Simulation summary

1. initially clean α-Al2O3(1-102) after 1:2 replacement of oxygen by bromine (1.6 O nm⁻² replaced), lateral cell area of 1.22 nm²: r²SCAN+rVV10 (remark: a rebuilt layer, which a real surface needn't reach; from a provisional projection) pre-modification mean ICOHP of the back bonds to O that survive, at surface Al that becomes bonded to 1 added Br -5.00 eV, ⟨ICOHP⟩ of intact Al–O backbonds, after modification, surface Al with 1 added Br -4.80 eV
2. hydroxylated tetragonal SrTiO3(001) surface with SrO termination in reconstructed form, carrying OH that bridge two Sr and lattice OH, after 6.6 OH per nm² were exchanged for Br, lateral cell area of 1.21 nm²: r²SCAN+rVV10 (remark: a rebuilt layer, which a real surface needn't reach; from a provisional projection) pre-modification mean ICOHP of the back bonds to O that survive, at surface Ti that becomes bonded to 1 added Br -4.83 eV, ⟨ICOHP⟩ of intact Ti–O backbonds, after modification, surface Ti with 1 added Br -4.94 eV
3. initially clean α-MoO3(010) after 1:2 replacement of oxygen by chlorine (1.5 O nm⁻² replaced), lateral cell area of 1.29 nm²: r²SCAN+rVV10 (remark: a rebuilt layer, which a real surface needn't reach; from a provisional projection; the slab may be too thin) pre-modification mean ICOHP of the back bonds to O that survive, at surface Mo that becomes bonded to 1 added Cl -5.99 eV, ⟨ICOHP⟩ of intact Mo–O backbonds, after modification, surface Mo with 1 added Cl -6.49 eV
4. rearranged form of bare monoclinic ZrO2(001), after replacing 5.6 O per nm² by S, lateral cell area of 1.07 nm²: r²SCAN+rVV10 (remark: a rebuilt layer, which a real surface needn't reach; from a provisional projection) pre-modification mean ICOHP of the back bonds to O that survive, at surface Zr that becomes bonded to 2 added S -4.07 eV, ⟨ICOHP⟩ of intact Zr–O backbonds, after modification, surface Zr with 2 added S -4.09 eV